Simulation summary

HSE06 predicts that LaNi2Ge (Cmcm) (-1.6% biaxial strain in the (001) plane) has a mean density of states in a window of roughly ±0.2 eV centred on E$_{F}$ of 0.581 states/eV per atom.